Formula & Space group & Method & Remark & Formation energy per atom [eV per atom] & lab value \\
\hline
CdSbO$_{2}$Cl & P2$_{1}$/m & DFT-r2SCAN & - & -1.42 & - \\
HfIr$_{2}$Ga & I4/mmm & LAK & doubtful: it includes the strain energy of another functional's geometry & -0.94 & - \\
ordered Au$_{2}$AgZn$_{0.5}$Cd$_{0.5}$ & I4/mmm & rev-vdW-DF2 & doubtful: it includes the strain energy of another functional's geometry & -0.11 & - \\
In$_{4}$N$_{3}$P & Cm & SCAN & doubtful: it includes the strain energy of another functional's geometry & -0.01 & - \\
FeCoSn$_{3}$Si & C2 & DFT-PBEsol & - & -0.05 & - \\
TiMoCN & R-3m & DFT-HSE06 & doubtful: it includes the strain energy of another functional's geometry & -0.69 & - \\
WCoPt & Imm2 & DFT-PBEsol & - & -0.18 & - \\
HfRuN2 & Pmma & r2SCAN+SOC & - & -0.69 & - \\
Ti2Ni3 & C2/m & MACE-MPA-0 (machine-learned potential) & - & -0.36 & - \\
Y4Ag3AuTe2 & Imm2 & DFT-r2SCAN & - & -0.80 & - \\
Mg$_{2}$CoAl$_{3}$ & P6$_{3}$/mmc & DFT (LDA) & doubtful: it includes the strain energy of another functional's geometry & -0.21 & - \\
LaYAg$_{2}$ & Fm-3m & PET-OMat-S (machine-learned potential) & - & -0.29 & - \\
Sr2MgMoO6 & Fm-3m & DFT-PBEsol & - & -2.73 & - \\
Sc$_{2}$AuGa$_{3}$ & P3m1 & PET-OMat-S (machine-learned potential) & - & -0.66 & - \\
ZnAl2Se4 & P-42m & DFT-HSE06 & - & -0.98 & - \\
MgCuTe2 & Amm2 & DFT-r2SCAN & - & -0.39 & - \\
RuRh$_{2}$Zn & Cmmm & SCAN+rVV10 & doubtful: it includes the strain energy of another functional's geometry & -0.04 & - \\
Y$_{3}$ZrSn$_{2}$ & P-4m2 & DFT-r2SCAN & - & -0.69 & - \\
CaZn2 & Imma & DFT-HSE06 & doubtful: it includes the strain energy of another functional's geometry & -0.25 & formation enthalpy = -22.5 kcal/mol (298 K) \\
KRhF$_{6}$ & R-3 & BLYP & doubtful: it includes the strain energy of another functional's geometry & -1.94 & - \\
V4CoAg & P4/mmm & r2SCAN+rVV10 & - & 0.12 & - \\
CaSn$_{4}$ & I4/mmm & DFT (LDA) & - & -0.18 & - \\
ordered SnS$_{1.5}$Te$_{0.5}$ & P-3m1 & DFT-r2SCAN & doubtful: it includes the strain energy of another functional's geometry & -0.39 & - \\
TlIn$_{4}$Br$_{3}$I$_{2}$ & C2/m & DFT-r2SCAN & - & -0.78 & - \\
ordered LiAlS$_{0.5}$Se$_{1.5}$ & C2 & DFT-PBEsol & - & -1.12 & - \\
Ag2Cu2Al5In3 & Fmm2 & PET-OMat-S (machine-learned potential) & - & -0.01 & - \\
Mo$_{3}$Rh$_{5}$ & Amm2 & DFT-PBEsol & - & -0.24 & - \\
Cd$_{2}$MgHg$_{2}$ZnS$_{6}$ & Cm & DFT-PBEsol & - & -0.64 & - \\
Ba$_{2}$Cd$_{2}$Au$_{4}$ZnAg & C222 & r2SCAN+SOC & - & -0.53 & - \\
ScPd$_{4}$ZnGa$_{2}$ & P4/mmm & DFT (LDA) & doubtful: it includes the strain energy of another functional's geometry & -0.73 & - \\
Au$_{2}$ZnSnS$_{4}$ & I-42m & DFT-PBEsol & - & -0.25 & - \\
Hf$_{2}$Co$_{3}$Al & R-3m & MS-B86bl & - & -0.45 & - \\